Calculated properties

At the r2SCAN+rVV10 level, atomic Cl adsorbed on fluorinated monoclinic HfO2(001), with 7.6 bridging F per nm² (coverage 0.95 per nm²) (remark: one of several forms of this termination; the surface is metastable, as it has a lower form) shows a shortest Cl_ads–Hf_surf bond distance of 2.54 Å.